r²SCAN predicts that an O atom (bonded to 1 In and 1 Ga; to 2 In and 1 Ga without the defect; 1.59 Å from the defect) at interstitial H (charge -1; as a hydroxyl; nearest metals Zn at 2.4 Å, Zn at 2.4 Å, Ga at 2.6 Å, In at 2.9 Å and In at 3.5 Å) in amorphous InGaZnO4 of low density (5.24 g/cm³) (remark: such values missed their lab check; a learned potential made the glass; it may ionize in a larger cell; metals trap two of the electrons, and in HSE06 such forms are almost never as stable as charge +1) has a quadrupole coupling C_Q of ¹⁷O of 4.87 MHz and a field-gradient asymmetry η of 0.54.

r²SCAN gives N at an interstitial site in alpha-quartz silicon dioxide (net spin 0 μB at charge -1 and 1 μB at charge -2, in a metastable form at charge -1) (remark: a lower electronic state was found; one charge is never the lowest (negative U); one vibration describes it poorly; from an extrapolated curve; such values missed their lab check) a Huang Rhys factor (charge -2, from the geometry of charge -1) of 110.